Compound, Symmetry, Theory, Bulk modulus [GPa]
RuV₁₁, No. 71, r2SCAN, 208
Ca2InSn3, Cmmm, r2SCAN, 44
Bi₁₂NbO₂₀, No. 197, r2SCAN, 54
cubic F₁₀KY₃, -, r2SCAN, 94